Calculated properties

Formula & System & Theory & Remark & Result \\
\hline
the reaction SiFI3* → SiFI2* + I* on Si-terminated HfSi(210) (axes b < c < a) & - & rev-vdW-DF2 & not checked against measurements; an adsorbate has partly split & ΔE$_{rxn}$ (species adsorbed separately) -0.80 eV \\
the reaction CH3Cl* → CH3* + Cl* on Al/Cu-terminated η2-CuAl(001) (axes b < c < a) & - & optB88-vdW//rev-vdW-DF2 & not checked against measurements & ΔE$_{rxn}$ (species adsorbed separately) -2.32 eV \\
clean (010)-oriented β-Ga$_2$O$_3$ surface & etch step *OH + *OH → *O + H2O(g) (H2O forming from OH and a neighbouring OH; once the site has reacted with 2 HCl), 1.37 nm² cell & HSE06-D3(BJ)//r2SCAN+rVV10 & not checked against measurements; the initial surface may have a lower form; the surface is metastable, as it has a lower form & reaction energy ΔE with the products at infinite separation 2.44 eV; energy of reaction to the adsorbed products, before desorption 1.06 eV \\
H loss from cyclo[CCCH$_2$CH$_2$CCHCH$_2$CH$_2$]* to the surface, giving cyclo[CCCH$_2$CH$_2$CCCH$_2$CH$_2$]* + H*, on Ir(100) & - & optB88-vdW//rev-vdW-DF2 & not checked against measurements & ΔE$_{rxn}$ (species adsorbed separately) -0.50 eV \\
ZnF$_2$(110) slab with one more ZnF$_2$ unit & ligand transfer F* + AlCl(CH3)2 → Cl* + AlF(CH3)2, which hands Cl to the added Zn atom (originally bonded to 5 F), 1.65 nm² cell & ωB97M-V//r2SCAN+rVV10 & not checked against measurements; the product has a lower form & reaction energy from the separated reactants to the separated products -0.30 eV; energy of the desorbed gaseous product relative to its adsorbed state 2.13 eV \\
the reaction Al(Me-amd)(CH3)2* → Al(Me-amd)(CH3)* + CH3* on Al/Ru-terminated RuAl(110) & Me-amd: N,N'-dimethylacetamidinate & optB88-vdW//rev-vdW-DF2 & this method puts whole depositions too far uphill & ΔE$_{rxn}$ (species adsorbed separately) -0.23 eV \\
H transfer to the surface (SiH$_2$I$_2$* → SiHI$_2$* + H*) on the Si-terminated TaSi$_2$(10$\bar{1}$2) slab with a preadsorbed I layer of 6.5 atoms nm⁻² & 1.53 nm² cell & RPBE//rev-vdW-DF2 & not checked against measurements; the surface itself rearranges; an adsorbed state may be short-lived; it may split as it lands; the layer rearranges into a higher form than its reference, and a lower one may exist; the search may have missed a lower arrangement of the layer & ΔE$_{rxn}$ (species adsorbed separately) 1.78 eV \\
Al$_2$SiO$_5$ (amorphous) & reaction Si-O + HCl → Si-Cl + H-O of one molecule with one Si-O bond, at one 1.61 Å bond picked as typical, with the attacked Si bonded to 4 O, and the leaving O to 2 Si at an angle of 144° to the bond & rev-vdW-DF2 on r2SCAN+rVV10 geometries & the same calculation in r2SCAN+rVV10 missed its lab check on reaction energies; a learned potential made the glass; other bonds change too; the search is unsure in glasses with a metal; includes a lasting rearrangement of the glass & reaction energy relative to the gas-phase molecule and the pristine glass (negative = exothermic) 1.87 eV \\
OH-covered wurtzite ZnO(0001) with 5.6 bridging OH groups per nm² & reaction OH* + H2S → SH* + H2O (surface group's replacement), 1.08 nm² cell & r2SCAN+rVV10 & not checked against measurements; other bonds change too; the polar slab has an unscreened field; the product isn't quite the equation's & reaction energy from separated reactants to separated products -0.80 eV; energy needed to release the adsorbed product into the gas phase 0.99 eV \\
the reaction SiCl3OC(CH3)(CHC(CH3)(O))* → SiCl2OC(CH3)(CHC(CH3)(O))* + Cl* on Sc/Si-terminated ScSi(010) (axes c < a < b) & - & r2SCAN+rVV10//rev-vdW-DF2 & not checked against measurements; a lower, chelated state may have been missed & ΔE$_{rxn}$ (species adsorbed separately) -2.34 eV \\
reaction H$_2$* → 2 H* on Si-terminated NiSi$_2$(111) precovered with 13.0 Ni per nm² & 1.15 nm² cell & rev-vdW-DF2 & not checked against measurements & ΔE$_{rxn}$ (species adsorbed separately) 0.25 eV \\
Si(100)-(2×1):F with one F per dimer atom & etch step (*Si)2(*SiF)SiF → the surface without it + SiF2(g) (SiF2 leaving, with its neighbour's F; doped with As; As in place of a subsurface Si, two bonds from the site), 1.18 nm² cell & HSE06-D3(BJ)//r2SCAN+rVV10 & not checked against measurements; a state is metallic, and so sensitive to the k-mesh; for the first to leave a perfect terrace; for very heavy doping, and the dopant's effect is uncertain by about 0.1 eV; its electronic state is in doubt & energy of reaction to the adsorbed products, before desorption 3.94 eV \\